rhombohedral Co1 Mo2 Ru1 Ta4 in R-3m | DFT-r2SCAN (remark: doubtful: it includes the strain energy of another functional's geometry) | formation energy -0.28 eV per atom
triclinic Li1 Na1 S4 Y2 in P1, P1 site ordering | DFT-r2SCAN | formation energy -2.12 eV per atom
trigonal S3 Sn2 Zn1 in P3m1 | MACE-MPA-0 (machine-learned potential) | formation energy -0.43 eV per atom
ZrGeN2 in R-3m | DFT-PBEsol | formation energy -0.70 eV per atom
cubic Co2 Cu1 Te4 in Fd-3m | DFT-PBE | formation energy -0.18 eV per atom
rhombohedral B6 Ba2 Cu1 O12 in R-3 | DFT-PBE (remark: doubtful: it includes the strain energy of another functional's geometry) | formation energy -2.44 eV per atom
hexagonal zinc monosulfide (ZnS) in P63mc, P63mc starting geometry (form 1) | PET-OMAD-S (machine-learned potential) | formation energy -0.83 eV per atom; vs experiment: ZnS (phase not stated): formation enthalpy -206 kJ/mol, or -1.07 eV/atom (298 K)
hexagonal gallium mononitride (GaN) in P63/mmc | MACE-MPA-0 (machine-learned potential) (remark: doubtful: it includes the strain energy of another functional's geometry) | formation energy -0.14 eV per atom; vs experiment: GaN (P63mc): formation enthalpy -37.7 kcal/mol (standard heat of formation extracted from N2 equilibrium pressure curve, equilibrium N2 pressure)
Mo2S3Te in Ima2 | DFT-PBE | formation energy -0.52 eV per atom
monoclinic Ga2 N3 Y1 in C2/c | DFT (LDA) (remark: doubtful: it includes the strain energy of another functional's geometry) | formation energy -1.04 eV per atom
tetragonal Co2 Mn1 Ni4 Pd1 in P-4m2 | DFT-PBEsol | formation energy 0.03 eV per atom
monoclinic Nb3 O8 W1 in C2/m | DFT (LDA) (remark: doubtful: it includes the strain energy of another functional's geometry) | formation energy -2.68 eV per atom
rhombohedral Ge1 P1 Sb1 Sn1 in R3m | RPBE (remark: doubtful: it includes the strain energy of another functional's geometry) | formation energy 0.23 eV per atom
InSn2N in P63/mmc | DFT-r2SCAN (remark: doubtful: it includes the strain energy of another functional's geometry) | formation energy 0.33 eV per atom
Hf4S5Te3 in Cm | DFT-r2SCAN (remark: doubtful: it includes the strain energy of another functional's geometry) | formation energy -1.47 eV per atom
monoclinic Al1 Au3 Ga2 S3 Se3 in Cm | r2SCAN+D3(BJ) | formation energy -0.38 eV per atom
HfVO4 in I41md | optB86b-vdW (remark: doubtful: it includes the strain energy of another functional's geometry) | formation energy -3.11 eV per atom
monoclinic Ag1 O6 V3 in P2 | PBE+U | formation energy -2.11 eV per atom
AlGa3As4 in Cm | PET-OMAD-S (machine-learned potential) | formation energy -0.33 eV per atom
orthorhombic Co1 Ni1 Pd1 Pt1 in Pmmm | DFT-r2SCAN (remark: doubtful: it includes the strain energy of another functional's geometry) | formation energy -0.05 eV per atom
orthorhombic Fe1 Mn1 Ni1 Pt1 in Cmmm | DFT-PBEsol | formation energy 0.00 eV per atom
trigonal Hf2 Se7 Te1 W2 in P3m1 | PBE+D3(BJ) | formation energy -0.74 eV per atom
tetragonal Ga2 Ni9 V1 in P4/mmm | DFT-PBE | formation energy -0.30 eV per atom
tetragonal B1 Cu1 Ga1 Se4 in I-4 | DFT-PBE | formation energy -0.26 eV per atom